Relaxed structures from a DFT study of the reaction O-Co(iPr-amd)* + HCOOH → O-Co(O2CH)* + HiPr-amd (co-reactant's ligand exchange; following O-H* + Co(iPr-amd)2 → O-Co(iPr-amd)* + HiPr-amd; the grafted Co is bonded to one O and one OH of the surface; iPr-amd = N,N'-diisopropylacetamidinato) on α-cristobalite SiO2(101) with 4.9 single silanols per nm²

They can include metastable forms and reference structures, such as a clean host or a free molecule. Learned potentials proposed many of the starting structures, and made any amorphous part.

A slab (C9CoH34N2O66Si32, net moment 1 μB), relaxed in r2SCAN+rVV10 with the first 40 atoms held:
144
Lattice="12.8567 0 0 -2.0524 12.6918 0 0 0 27.5" pbc="T T F"
H 7.08 2.814 6
H 3.353 5.987 6
H -0.375 9.16 6
H 8.755 12.333 6
H 1.73 0.184 6.474
H 10.859 3.357 6.474
H 7.132 6.53 6.474
H 3.405 9.703 6.474
O 5.86 1.102 7.332
O 2.133 4.275 7.332
O 11.262 7.448 7.332
O 7.535 10.621 7.332
Si 6.589 2.542 7.355
Si 2.862 5.715 7.355
Si -0.866 8.888 7.355
Si 8.264 12.061 7.355
Si 2.254 0.294 7.843
O 9.266 0.518 7.774
Si 11.383 3.467 7.843
O 5.539 3.691 7.774
Si 7.656 6.64 7.843
O 1.812 6.864 7.774
Si 3.929 9.813 7.843
O 10.942 10.037 7.774
O 0 2.816 7.898
O 9.129 5.989 7.898
O 5.402 9.162 7.898
O 1.675 12.335 7.898
Si 5.232 0.017 8.345
O 2.383 1.84 8.29
Si 1.505 3.19 8.345
O 11.512 5.013 8.29
Si 10.634 6.363 8.345
O 7.785 8.186 8.29
Si 6.907 9.536 8.345
O 4.058 11.358 8.29
O 7.806 2.577 8.414
O 4.078 5.75 8.414
O 0.351 8.923 8.414
O 9.48 12.096 8.414
Si 9.109 1.72 8.847
Si 1.651 8.061 8.849
O 10.406 2.678 8.865
Si 5.375 4.888 8.857
O 6.678 5.845 8.865
O 2.95 9.023 8.864
Si 10.784 11.238 8.859
O -0.775 12.199 8.86
O 5.229 0.669 9.835
O 1.511 3.891 9.784
O 10.631 7.009 9.825
O 6.914 10.184 9.822
O 8.939 1.122 10.339
O 5.182 4.285 10.347
O 1.47 7.436 10.326
O 10.636 10.68 10.368
O 0.099 2.216 11.211
Si 0.844 3.656 11.223
Si 4.545 0.445 11.278
O 9.163 5.418 11.299
Si 9.976 6.823 11.288
O 5.519 8.511 11.284
Si 6.289 9.929 11.282
O 1.722 11.723 11.263
O -0.202 4.835 11.562
O 8.997 8.06 11.624
O 5.238 11.123 11.631
O 3.551 1.643 11.694
Si 9.43 1.383 11.86
Si 5.662 4.499 11.882
Si 1.955 7.674 11.852
Si -1.738 10.922 11.903
O 7.133 3.878 12.125
O 3.428 7.072 12.122
O 10.899 0.79 12.15
O 9.528 2.954 12.185
O 5.794 6.063 12.227
O 2.061 9.246 12.167
O -0.284 10.299 12.199
O -1.626 12.5 12.238
O 2.046 3.749 12.288
O 5.728 0.423 12.418
Si 12.451 1.184 12.364
Si 8.669 4.311 12.376
O 11.157 6.83 12.393
Si 4.98 7.446 12.386
O 7.455 10.019 12.387
Si 1.284 10.648 12.412
Si -0.392 5.943 12.732
Si 5.055 12.29 12.716
O 8.355 0.607 12.806
Si 3.279 2.829 12.782
O 0.899 6.919 12.825
Si 8.787 9.18 12.789
O 4.62 3.737 12.865
O 10.052 10.178 12.86
O -0.164 1.901 13.808
O 5.311 8.11 13.826
O 8.851 4.879 13.883
O 1.712 11.18 13.861
H 0.776 1.994 14.056
O -0.719 5.209 14.147
O 2.694 2.28 14.182
H 9.738 5.144 14.156
O 8.59 8.515 14.248
O 4.702 11.692 14.21
H 7.002 2.377 14.335
H -0.423 4.297 14.252
H 7.708 8.166 14.421
H 4.654 10.734 14.361
Co 2.788 12.64 14.543
H 4.775 7.816 14.597
H 2.378 10.155 14.648
H 3.091 1.595 14.789
O 3.088 9.53 15.095
H -0.255 11.44 15.319
C 6.747 2.343 15.398
H 5.484 4.106 15.362
H 1.56 8.197 15.356
C 2.655 8.322 15.364
N 5.583 1.463 15.462
H 7.217 4.433 15.479
H 1.027 0.308 15.634
O 3.409 7.399 15.6
H 8.173 0.761 15.806
C 6.418 3.775 15.819
N 3.705 0.531 15.984
H 8.826 2.4 15.951
C 7.952 1.775 16.141
C -0.534 12.146 16.102
C 4.713 1.335 16.432
H -1.254 11.666 16.766
H 6.334 3.882 16.9
H 1.617 10.625 16.894
C 0.699 12.574 16.885
H 7.781 1.751 17.22
H 2.438 0.63 17.627
C 1.329 11.392 17.614
C 4.734 1.959 17.789
H 4.135 2.873 17.783
H 5.745 2.214 18.09
H 2.227 11.685 18.162
H 0.623 10.953 18.321
H 4.304 1.286 18.528

A slab (C9CoH34N2O66Si32, net moment 1 μB), relaxed in r2SCAN+rVV10 with the first 40 atoms held:
144
Lattice="12.8567 0 0 -2.0524 12.6918 0 0 0 27.5" pbc="T T F"
H 7.08 2.814 6
H 3.353 5.987 6
H -0.375 9.16 6
H 8.755 12.333 6
H 1.73 0.184 6.474
H 10.859 3.357 6.474
H 7.132 6.53 6.474
H 3.405 9.703 6.474
O 5.86 1.102 7.332
O 2.133 4.275 7.332
O 11.262 7.448 7.332
O 7.535 10.621 7.332
Si 6.589 2.542 7.355
Si 2.862 5.715 7.355
Si -0.866 8.888 7.355
Si 8.264 12.061 7.355
Si 2.254 0.294 7.843
O 9.266 0.518 7.774
Si 11.383 3.467 7.843
O 5.539 3.691 7.774
Si 7.656 6.64 7.843
O 1.812 6.864 7.774
Si 3.929 9.813 7.843
O 10.942 10.037 7.774
O 0 2.816 7.898
O 9.129 5.989 7.898
O 5.402 9.162 7.898
O 1.675 12.335 7.898
Si 5.232 0.017 8.345
O 2.383 1.84 8.29
Si 1.505 3.19 8.345
O 11.512 5.013 8.29
Si 10.634 6.363 8.345
O 7.785 8.186 8.29
Si 6.907 9.536 8.345
O 4.058 11.358 8.29
O 7.806 2.577 8.414
O 4.078 5.75 8.414
O 0.351 8.923 8.414
O 9.48 12.096 8.414
Si 9.11 1.722 8.846
O 10.408 2.678 8.866
Si 5.375 4.895 8.864
O 6.684 5.842 8.865
Si 1.644 8.063 8.851
O 2.955 9.011 8.865
Si 10.779 11.237 8.853
O -0.776 12.196 8.861
O 1.509 3.858 9.801
O 10.646 6.999 9.827
O 6.986 10.143 9.83
O 5.261 0.623 9.867
O 8.929 1.144 10.344
O 1.392 7.475 10.331
O 10.573 10.669 10.346
O 5.178 4.373 10.388
O 1.711 11.596 11.136
O 0.086 2.137 11.198
Si 0.846 3.569 11.233
O 9.208 5.318 11.24
O 5.522 8.415 11.188
Si 4.555 0.295 11.287
Si 9.987 6.744 11.271
Si 6.311 9.829 11.251
O 5.261 11.033 11.529
O -0.196 4.744 11.596
O 8.964 7.937 11.631
O 3.61 1.514 11.764
Si 9.392 1.345 11.879
Si 5.623 4.539 11.941
Si 1.888 7.665 11.86
Si 11.071 10.863 11.878
O 3.366 7.024 12.003
O -0.336 10.206 12.089
O 10.866 0.761 12.158
O 7.11 3.953 12.163
O 9.455 2.9 12.298
O 2.048 3.606 12.3
Si 4.874 7.472 12.341
O 2.021 9.212 12.266
O -1.664 12.431 12.258
Si 12.428 1.122 12.365
Si 8.665 4.304 12.384
O 5.697 6.082 12.431
O 11.149 6.748 12.393
O 7.422 9.871 12.417
Si 1.21 10.62 12.371
O 5.692 0.138 12.502
Si -0.401 5.867 12.747
Si 5.102 12.1 12.716
O 8.308 0.527 12.773
Si 3.302 2.726 12.811
O 0.882 6.845 12.831
Si 8.782 9.062 12.793
O 10 10.117 12.828
O 4.609 3.682 12.87
O 5.011 8.402 13.665
O 1.473 11.364 13.74
O -0.184 1.849 13.804
O 8.89 4.992 13.847
H 4.986 10.321 14.032
H 0.745 1.878 14.097
H 9.811 5.073 14.136
O 5.049 11.293 14.14
O 2.737 2.231 14.248
H 6.933 2.293 14.189
O -0.753 5.129 14.158
H -0.45 4.219 14.259
H 8.413 7.451 14.288
O 8.673 8.377 14.252
Co 2.64 12.649 14.354
H 4.775 8.186 14.577
H 3.161 1.551 14.817
C 6.766 2.192 15.265
H -0.419 11.71 15.285
N 5.659 1.242 15.369
H 5.419 3.884 15.366
H 8.356 0.721 15.466
H 7.136 4.302 15.48
H 8.874 2.396 15.655
C 6.379 3.577 15.783
C 8.072 1.689 15.879
H 5.056 11.325 15.887
N 3.855 0.277 16.041
H 1.173 0.478 16.18
H 1.608 10.294 16.156
O 4.702 9.019 16.31
C -0.472 12.161 16.276
C 4.917 0.979 16.444
H 6.309 3.603 16.872
O 5.088 11.173 16.865
H -1.155 11.576 16.893
C 0.918 12.194 16.899
H 8.004 1.588 16.964
C 4.905 9.889 17.122
C 1.468 10.788 17.12
H 2.429 10.826 17.635
H 0.779 10.193 17.722
H 2.906 0.016 17.868
C 5.178 1.355 17.866
H 6.172 1.768 17.996
H 4.444 2.092 18.202
H 4.955 9.702 18.204
H 5.08 0.475 18.503

A slab (C9CoH34N2O66Si32, net moment 1 μB), relaxed in r2SCAN+rVV10 with the first 40 atoms held:
144
Lattice="12.8567 0 0 -2.0524 12.6918 0 0 0 27.5" pbc="T T F"
H 7.08 2.814 6
H 3.353 5.987 6
H -0.375 9.16 6
H 8.755 12.333 6
H 1.73 0.184 6.474
H 10.859 3.357 6.474
H 7.132 6.53 6.474
H 3.405 9.703 6.474
O 5.86 1.102 7.332
O 2.133 4.275 7.332
O 11.262 7.448 7.332
O 7.535 10.621 7.332
Si 6.589 2.542 7.355
Si 2.862 5.715 7.355
Si -0.866 8.888 7.355
Si 8.264 12.061 7.355
Si 2.254 0.294 7.843
O 9.266 0.518 7.774
Si 11.383 3.467 7.843
O 5.539 3.691 7.774
Si 7.656 6.64 7.843
O 1.812 6.864 7.774
Si 3.929 9.813 7.843
O 10.942 10.037 7.774
O 0 2.816 7.898
O 9.129 5.989 7.898
O 5.402 9.162 7.898
O 1.675 12.335 7.898
Si 5.232 0.017 8.345
O 2.383 1.84 8.29
Si 1.505 3.19 8.345
O 11.512 5.013 8.29
Si 10.634 6.363 8.345
O 7.785 8.186 8.29
Si 6.907 9.536 8.345
O 4.058 11.358 8.29
O 7.806 2.577 8.414
O 4.078 5.75 8.414
O 0.351 8.923 8.414
O 9.48 12.096 8.414
Si 9.109 1.721 8.847
O 10.406 2.679 8.865
Si 5.376 4.889 8.856
O 6.677 5.848 8.865
Si 1.65 8.063 8.855
O 2.955 9.018 8.862
Si 10.783 11.237 8.86
O -0.777 12.199 8.86
O 5.207 0.681 9.824
O 1.512 3.881 9.791
O 10.65 7.008 9.823
O 6.92 10.171 9.828
O 8.937 1.138 10.345
O 1.471 7.46 10.343
O 5.199 4.298 10.355
O 10.611 10.677 10.366
O 0.099 2.199 11.216
Si 0.84 3.641 11.227
O 9.135 5.401 11.242
O 1.716 11.707 11.241
Si 4.524 0.434 11.269
Si 9.959 6.797 11.258
O 5.453 8.544 11.283
Si 6.253 9.954 11.274
O -0.213 4.823 11.553
O 8.969 8.031 11.577
O 5.249 11.175 11.6
O 3.531 1.64 11.69
Si 9.423 1.391 11.868
Si 5.645 4.518 11.898
Si 1.907 7.715 11.885
Si -1.757 10.898 11.904
O 10.89 0.804 12.158
O 9.511 2.965 12.208
O 7.121 3.931 12.195
O 5.761 6.096 12.23
O 3.379 7.095 12.182
O 2.038 9.272 12.215
O -0.305 10.28 12.182
O 2.026 3.732 12.312
O -1.662 12.472 12.26
O 5.731 0.46 12.375
Si 12.447 1.173 12.374
Si 8.672 4.331 12.373
O 11.105 6.795 12.401
Si 4.926 7.464 12.37
O 7.41 9.99 12.402
Si 1.258 10.684 12.453
Si -0.422 5.927 12.723
Si 8.747 9.14 12.739
Si 5.032 12.324 12.709
O 8.358 0.615 12.816
Si 3.271 2.812 12.789
O 0.847 6.921 12.823
O 10.012 10.133 12.844
O 4.597 3.751 12.863
O -0.161 1.894 13.814
O 8.955 4.977 13.846
O 5.199 8.089 13.869
O 1.591 11.305 13.858
H 0.777 1.951 14.08
H 9.887 4.98 14.114
O -0.771 5.166 14.125
H 6.135 8.221 14.096
O 8.37 8.396 14.143
O 2.714 2.269 14.204
H -0.414 4.277 14.241
O 4.605 11.72 14.155
H 8.798 7.554 14.332
H 7.068 2.226 14.454
Co 2.75 12.582 14.612
H 3.11 1.583 14.807
H 5.074 11.143 14.802
H 4.307 8.488 15.236
H 5.572 4.023 15.315
H -0.426 11.729 15.26
C 6.772 2.235 15.508
N 5.588 1.385 15.555
H 7.298 4.32 15.565
C 6.458 3.689 15.858
H 0.97 0.518 15.984
H 8.149 0.641 16.022
N 3.684 0.493 16.064
H 8.839 2.267 16.123
O 3.973 8.603 16.168
O 5.385 10.361 16.231
C -0.606 12.252 16.201
C 7.942 1.672 16.31
C 4.721 1.24 16.529
H 1.514 10.514 16.45
C 4.598 9.593 16.753
H -1.295 11.662 16.807
H 6.285 3.833 16.925
C 0.715 12.452 16.931
C 1.328 11.115 17.343
H 7.742 1.692 17.384
H 2.582 0.362 17.831
H 4.336 9.657 17.816
C 4.783 1.767 17.927
H 2.277 11.268 17.865
H 0.658 10.563 18.005
H 5.737 2.236 18.137
H 3.985 2.495 18.089
H 4.63 0.954 18.638

A slab (C9CoH34N2O66Si32, net moment 3 μB), relaxed in r2SCAN+rVV10 with the first 40 atoms held:
144
Lattice="12.8567 0 0 -2.0524 12.6918 0 0 0 27.5" pbc="T T F"
H 7.08 2.814 6
H 3.353 5.987 6
H -0.375 9.16 6
H 8.755 12.333 6
H 1.73 0.184 6.474
H 10.859 3.357 6.474
H 7.132 6.53 6.474
H 3.405 9.703 6.474
O 5.86 1.102 7.332
O 2.133 4.275 7.332
O 11.262 7.448 7.332
O 7.535 10.621 7.332
Si 6.589 2.542 7.355
Si 2.862 5.715 7.355
Si -0.866 8.888 7.355
Si 8.264 12.061 7.355
Si 2.254 0.294 7.843
O 9.266 0.518 7.774
Si 11.383 3.467 7.843
O 5.539 3.691 7.774
Si 7.656 6.64 7.843
O 1.812 6.864 7.774
Si 3.929 9.813 7.843
O 10.942 10.037 7.774
O 0 2.816 7.898
O 9.129 5.989 7.898
O 5.402 9.162 7.898
O 1.675 12.335 7.898
Si 5.232 0.017 8.345
O 2.383 1.84 8.29
Si 1.505 3.19 8.345
O 11.512 5.013 8.29
Si 10.634 6.363 8.345
O 7.785 8.186 8.29
Si 6.907 9.536 8.345
O 4.058 11.358 8.29
O 7.806 2.577 8.414
O 4.078 5.75 8.414
O 0.351 8.923 8.414
O 9.48 12.096 8.414
Si 9.108 1.72 8.849
O 10.407 2.679 8.865
Si 5.376 4.888 8.856
O 6.677 5.848 8.865
Si 1.651 8.064 8.856
O 2.956 9.017 8.863
Si 10.782 11.237 8.858
O -0.777 12.197 8.862
O 5.21 0.689 9.818
O 1.517 3.875 9.795
O 10.658 7.008 9.822
O 6.919 10.167 9.831
O 8.937 1.139 10.348
O 5.193 4.295 10.353
O 1.472 7.478 10.352
O 10.597 10.674 10.361
O 0.117 2.178 11.217
Si 0.856 3.62 11.234
O 9.16 5.375 11.228
O 1.756 11.679 11.218
Si 4.55 0.417 11.268
Si 9.973 6.779 11.257
O 5.477 8.522 11.289
Si 6.268 9.937 11.281
O -0.197 4.8 11.568
O 8.973 8.002 11.585
O 5.258 11.147 11.626
O 3.539 1.6 11.71
Si 9.432 1.377 11.872
Si 5.65 4.499 11.894
Si 1.915 7.712 11.895
Si -1.754 10.881 11.893
O 10.902 0.789 12.146
O -0.294 10.263 12.13
O 9.521 2.948 12.226
O 7.133 3.919 12.166
O 5.763 6.073 12.242
O 3.388 7.09 12.177
O 2.043 3.701 12.317
O 2.047 9.265 12.262
O -1.654 12.45 12.266
O 5.768 0.455 12.354
Si 12.458 1.153 12.373
Si 8.682 4.317 12.362
O 11.119 6.777 12.399
Si 4.937 7.446 12.374
O 7.432 9.975 12.402
Si 1.257 10.681 12.43
Si -0.409 5.911 12.73
Si 8.761 9.117 12.743
Si 5.047 12.309 12.723
O 8.381 0.591 12.825
Si 3.286 2.781 12.8
O 0.859 6.906 12.828
O 10.034 10.102 12.842
O 4.613 3.718 12.86
O -0.155 1.871 13.816
O 8.95 4.981 13.83
O 1.55 11.362 13.821
O 5.204 8.068 13.876
H 0.781 1.92 14.089
H 9.877 4.973 14.115
O -0.76 5.159 14.136
H 6.138 8.204 14.108
O 2.724 2.245 14.217
O 8.384 8.378 14.15
O 4.632 11.706 14.179
H 6.901 2.431 14.315
H -0.408 4.268 14.254
H 8.797 7.527 14.329
Co 2.732 12.514 14.715
H 5.117 11.114 14.796
H 3.118 1.6 14.859
H 4.307 8.415 15.243
H 5.384 4.159 15.332
C 6.68 2.423 15.387
H 7.112 4.531 15.385
N 5.551 1.504 15.505
H -0.408 11.747 15.651
H 8.167 0.895 15.779
H 8.787 2.551 15.842
C 6.339 3.865 15.769
C 7.936 1.913 16.093
H 0.997 0.617 16.172
N 3.698 0.576 16.232
O 3.939 8.534 16.162
O 5.349 10.291 16.26
C 4.744 1.37 16.543
C -0.583 12.388 16.518
H 6.286 4.009 16.849
C 4.537 9.535 16.759
H 1.507 10.682 16.981
H 7.823 1.917 17.18
H -1.274 11.885 17.196
C 0.743 12.681 17.21
H 4.221 9.621 17.806
C 1.349 11.403 17.789
C 4.904 1.99 17.898
H 2.612 0.701 18.027
H 4.237 2.852 17.986
H 5.921 2.322 18.074
H 2.312 11.604 18.265
H 0.686 10.949 18.529
H 4.624 1.281 18.676

A slab (C9CoH34N2O66Si32, net moment 3 μB), relaxed in r2SCAN+rVV10 with the first 40 atoms held:
144
Lattice="12.8567 0 0 -2.0524 12.6918 0 0 0 27.5" pbc="T T F"
H 7.08 2.814 6
H 3.353 5.987 6
H -0.375 9.16 6
H 8.755 12.333 6
H 1.73 0.184 6.474
H 10.859 3.357 6.474
H 7.132 6.53 6.474
H 3.405 9.703 6.474
O 5.86 1.102 7.332
O 2.133 4.275 7.332
O 11.262 7.448 7.332
O 7.535 10.621 7.332
Si 6.589 2.542 7.355
Si 2.862 5.715 7.355
Si -0.866 8.888 7.355
Si 8.264 12.061 7.355
Si 2.254 0.294 7.843
O 9.266 0.518 7.774
Si 11.383 3.467 7.843
O 5.539 3.691 7.774
Si 7.656 6.64 7.843
O 1.812 6.864 7.774
Si 3.929 9.813 7.843
O 10.942 10.037 7.774
O 0 2.816 7.898
O 9.129 5.989 7.898
O 5.402 9.162 7.898
O 1.675 12.335 7.898
Si 5.232 0.017 8.345
O 2.383 1.84 8.29
Si 1.505 3.19 8.345
O 11.512 5.013 8.29
Si 10.634 6.363 8.345
O 7.785 8.186 8.29
Si 6.907 9.536 8.345
O 4.058 11.358 8.29
O 7.806 2.577 8.414
O 4.078 5.75 8.414
O 0.351 8.923 8.414
O 9.48 12.096 8.414
Si 9.108 1.722 8.848
O 10.408 2.678 8.865
Si 5.379 4.894 8.85
O 6.68 5.85 8.863
Si 1.647 8.064 8.855
O 2.954 9.016 8.863
Si 10.78 11.236 8.854
O -0.777 12.195 8.863
O 5.229 0.658 9.83
O 1.529 3.834 9.822
O 10.654 7.008 9.822
O 6.936 10.15 9.837
O 5.209 4.315 10.35
O 1.433 7.479 10.343
O 10.573 10.663 10.348
O 8.934 1.155 10.353
O 0.061 2.173 11.23
O 9.159 5.379 11.236
Si 4.545 0.409 11.272
Si 0.843 3.592 11.254
Si 9.971 6.784 11.258
O 5.444 8.552 11.312
Si 6.271 9.937 11.287
O 1.726 11.687 11.256
O 3.563 1.637 11.649
O -0.18 4.798 11.578
O 8.968 8.002 11.589
O 5.29 11.191 11.578
Si 9.418 1.395 11.879
Si 5.662 4.559 11.884
Si 1.912 7.702 11.877
Si 11.078 10.865 11.877
O 3.376 7.051 12.088
O -0.324 10.226 12.092
O 10.873 0.774 12.166
O 9.521 2.963 12.243
O 7.126 3.938 12.185
O 5.779 6.123 12.246
O 2.042 9.258 12.245
O -1.659 12.437 12.239
O 5.734 0.431 12.393
Si 12.433 1.124 12.374
O 1.989 3.607 12.395
Si 8.676 4.332 12.377
O 11.122 6.775 12.394
Si 4.898 7.474 12.402
O 7.416 9.953 12.43
Si 1.212 10.648 12.427
Si -0.405 5.916 12.732
Si 5.048 12.313 12.702
O 8.346 0.635 12.831
Si 3.328 2.786 12.772
O 4.599 3.786 12.827
O 0.862 6.909 12.831
Si 8.756 9.102 12.766
O 10.008 10.12 12.839
O -0.172 1.802 13.838
O 8.926 5.003 13.847
O 4.988 8.07 13.903
O 1.426 11.293 13.856
H 9.852 5.01 14.135
O -0.76 5.171 14.142
O 4.691 11.638 14.144
H 0.732 1.737 14.175
O 3.001 2.163 14.234
H 8.709 7.416 14.231
O 8.495 8.354 14.184
H -0.382 4.295 14.278
H 5.827 8.389 14.255
H 6.131 2.452 14.387
H 5.239 11.037 14.73
H 3.719 1.757 14.757
Co 2.822 12.095 14.781
H 7.971 1.213 15.466
C 6.129 2.359 15.476
H 8.195 2.964 15.571
H 6.105 4.503 15.565
N 5.301 1.164 15.726
H 4.512 3.785 15.794
O 5.96 10.178 15.797
C 7.576 2.129 15.906
C 5.571 3.67 16.029
H 1.463 9.716 16.299
H 0.062 11.82 16.467
N 2.722 11.999 16.817
C 5.037 0.633 16.911
H 7.669 2.059 16.993
C 5.879 10.264 17.011
H 5.704 3.754 17.108
H 4.18 11.296 17.18
C 1.757 9.845 17.343
H 2.743 9.399 17.48
C 0.368 11.925 17.512
H 6.627 9.787 17.658
O 4.971 10.885 17.708
C 1.759 11.325 17.697
H 2.403 0.294 17.771
H 1.049 9.303 17.971
H -0.364 11.411 18.138
C 5.051 1.363 18.218
H 4.278 2.133 18.229
H 6.007 1.867 18.361
H 2.067 11.437 18.747
H 4.887 0.683 19.051

A slab (C8CoH32N2O64Si32, net moment 3 μB), relaxed in r2SCAN+rVV10 with the first 40 atoms held:
139
Lattice="12.8567 0 0 -2.0524 12.6918 0 0 0 27.5" pbc="T T F"
H 7.08 2.814 6
H 3.353 5.987 6
H -0.375 9.16 6
H 8.755 12.333 6
H 1.73 0.184 6.474
H 10.859 3.357 6.474
H 7.132 6.53 6.474
H 3.405 9.703 6.474
O 5.86 1.102 7.332
O 2.133 4.275 7.332
O 11.262 7.448 7.332
O 7.535 10.621 7.332
Si 6.589 2.542 7.355
Si 2.862 5.715 7.355
Si -0.866 8.888 7.355
Si 8.264 12.061 7.355
Si 2.254 0.294 7.843
O 9.266 0.518 7.774
Si 11.383 3.467 7.843
O 5.539 3.691 7.774
Si 7.656 6.64 7.843
O 1.812 6.864 7.774
Si 3.929 9.813 7.843
O 10.942 10.037 7.774
O 0 2.816 7.898
O 9.129 5.989 7.898
O 5.402 9.162 7.898
O 1.675 12.335 7.898
Si 5.232 0.017 8.345
O 2.383 1.84 8.29
Si 1.505 3.19 8.345
O 11.512 5.013 8.29
Si 10.634 6.363 8.345
O 7.785 8.186 8.29
Si 6.907 9.536 8.345
O 4.058 11.358 8.29
O 7.806 2.577 8.414
O 4.078 5.75 8.414
O 0.351 8.923 8.414
O 9.48 12.096 8.414
Si 9.106 1.719 8.852
O 10.407 2.676 8.866
Si 5.38 4.896 8.85
O 6.681 5.851 8.863
Si 1.65 8.064 8.853
O 2.954 9.018 8.862
Si 10.779 11.236 8.855
O -0.777 12.195 8.863
O 5.222 0.659 9.83
O 1.52 3.822 9.828
O 10.648 6.999 9.826
O 6.942 10.186 9.819
O 1.458 7.466 10.341
O 10.577 10.655 10.347
O 8.919 1.144 10.355
O 5.21 4.342 10.358
O 0.039 2.174 11.25
O 5.457 8.52 11.201
Si 6.257 9.925 11.245
Si 4.531 0.428 11.273
Si 0.836 3.586 11.265
O 9.19 5.345 11.256
Si 9.976 6.764 11.267
O 1.693 11.715 11.26
O 3.569 1.668 11.647
O -0.178 4.806 11.582
O 8.955 7.97 11.597
O 5.227 11.129 11.571
Si 9.391 1.353 11.891
Si 5.659 4.574 11.896
Si 1.92 7.717 11.875
Si 11.073 10.856 11.881
O 3.395 7.099 12.134
O -0.329 10.227 12.114
O 10.854 0.748 12.166
O 7.12 3.951 12.188
O 2.047 9.279 12.21
O -1.678 12.428 12.243
O 9.481 2.916 12.278
O 5.788 6.14 12.278
O 5.731 0.431 12.384
Si 12.412 1.114 12.384
O 1.975 3.605 12.408
Si 8.676 4.309 12.397
O 11.131 6.785 12.4
Si 4.931 7.505 12.359
O 7.398 9.95 12.39
Si 1.211 10.662 12.43
Si -0.394 5.926 12.734
Si 8.731 9.097 12.742
Si 5.005 12.264 12.688
O 8.326 0.554 12.826
Si 3.326 2.797 12.795
O 4.584 3.819 12.828
O 0.873 6.922 12.826
O 9.996 10.094 12.829
O 5.154 8.248 13.802
O -0.204 1.778 13.855
O 8.932 4.977 13.865
O 1.465 11.269 13.863
H 6.059 8.201 14.145
O 4.664 11.504 14.128
H 0.694 1.702 14.206
H 9.854 4.968 14.161
O -0.743 5.193 14.151
O 8.371 8.378 14.161
H 4.829 10.547 14.152
O 3.043 2.173 14.252
H 6.345 2.337 14.279
H -0.323 4.343 14.321
H 8.765 7.516 14.331
H 3.821 1.845 14.79
Co 2.765 12.123 14.882
H 6.606 4.429 15.344
C 6.278 2.306 15.371
H 8.418 2.577 15.518
H 4.904 3.991 15.515
H 7.912 0.884 15.562
N 5.247 1.288 15.627
C 5.918 3.725 15.817
C 7.654 1.891 15.892
H 1.192 9.953 16.622
N 2.327 12.331 16.814
C 4.867 0.862 16.856
H 6.009 3.855 16.896
H -0.33 11.989 16.935
H 7.695 1.913 16.984
H 2.664 9.808 17.594
C 1.633 10.167 17.599
C 1.585 11.665 17.867
C 0.144 12.172 17.902
H 4.303 2.565 18.001
H 2.162 0.553 18.1
C 4.948 1.691 18.101
H 5.962 2.056 18.256
H 1.077 9.617 18.36
H -0.432 11.66 18.675
H 2.055 11.857 18.842
H 4.641 1.126 18.978

A slab (CCoH16O66Si32, net moment 3 μB), relaxed in r2SCAN+rVV10 with the first 40 atoms held:
116
Lattice="12.8567 0 0 -2.0524 12.6918 0 0 0 27.5" pbc="T T F"
H 7.08 2.814 6
H 3.353 5.987 6
H -0.375 9.16 6
H 8.755 12.333 6
H 1.73 0.184 6.474
H 10.859 3.357 6.474
H 7.132 6.53 6.474
H 3.405 9.703 6.474
O 5.86 1.102 7.332
O 2.133 4.275 7.332
O 11.262 7.448 7.332
O 7.535 10.621 7.332
Si 6.589 2.542 7.355
Si 2.862 5.715 7.355
Si -0.866 8.888 7.355
Si 8.264 12.061 7.355
Si 2.254 0.294 7.843
O 9.266 0.518 7.774
Si 11.383 3.467 7.843
O 5.539 3.691 7.774
Si 7.656 6.64 7.843
O 1.812 6.864 7.774
Si 3.929 9.813 7.843
O 10.942 10.037 7.774
O 0 2.816 7.898
O 9.129 5.989 7.898
O 5.402 9.162 7.898
O 1.675 12.335 7.898
Si 5.232 0.017 8.345
O 2.383 1.84 8.29
Si 1.505 3.19 8.345
O 11.512 5.013 8.29
Si 10.634 6.363 8.345
O 7.785 8.186 8.29
Si 6.907 9.536 8.345
O 4.058 11.358 8.29
O 7.806 2.577 8.414
O 4.078 5.75 8.414
O 0.351 8.923 8.414
O 9.48 12.096 8.414
Si 9.103 1.719 8.849
O 10.409 2.67 8.867
Si 5.38 4.895 8.853
O 6.682 5.849 8.863
Si 1.65 8.068 8.858
O 2.956 9.017 8.861
Si 10.778 11.235 8.855
O -0.779 12.196 8.863
O 5.279 0.656 9.823
O 10.657 7.003 9.824
O 6.925 10.188 9.82
O 1.516 3.784 9.851
O 8.881 1.144 10.343
O 10.569 10.655 10.346
O 5.199 4.339 10.359
O 1.454 7.513 10.361
Si 4.539 0.389 11.226
O 9.242 5.304 11.234
O 5.491 8.49 11.213
O 1.702 11.679 11.171
O 0.03 2.177 11.329
Si 0.861 3.569 11.307
Si 9.992 6.741 11.264
Si 6.261 9.911 11.257
O 3.566 1.639 11.541
O -0.114 4.81 11.638
O 8.95 7.927 11.603
O 5.219 11.1 11.608
Si 9.358 1.329 11.876
Si 5.677 4.542 11.895
Si 1.929 7.758 11.896
Si 11.065 10.833 11.881
O 10.814 0.669 12.096
O 7.152 3.94 12.133
O 3.396 7.119 12.124
O -0.322 10.231 12.091
O 9.504 2.884 12.281
O 5.764 6.101 12.306
O 2.053 9.312 12.279
O -1.714 12.402 12.275
O 5.686 0.389 12.397
Si 12.35 1.074 12.381
O 2.015 3.536 12.448
Si 8.703 4.285 12.382
O 11.15 6.778 12.392
Si 4.939 7.487 12.372
O 7.421 9.94 12.381
Si 1.206 10.702 12.41
Si 3.384 2.721 12.732
Si 8.732 9.06 12.744
Si 4.991 12.239 12.726
O 8.294 0.552 12.822
O 4.632 3.73 12.824
Si -0.369 5.952 12.763
O 0.887 6.958 12.847
O 10.01 10.044 12.828
O 8.94 4.978 13.837
O 5.142 8.231 13.812
O 1.424 11.457 13.778
O 12.571 1.754 13.855
O 3.294 1.921 14.159
H 9.846 4.946 14.174
O -0.727 5.255 14.192
H 6.039 8.209 14.173
O 8.364 8.353 14.163
H 4.641 10.577 14.208
O 4.627 11.544 14.17
H 8.731 7.479 14.336
H 2.428 1.566 14.388
H -0.194 4.504 14.468
H 12.223 1.272 14.609
Co 2.659 12.645 14.557
O 5.946 1.323 15.426
O 4.331 0.355 16.544
C 5.288 1.173 16.494
H 5.554 1.759 17.385
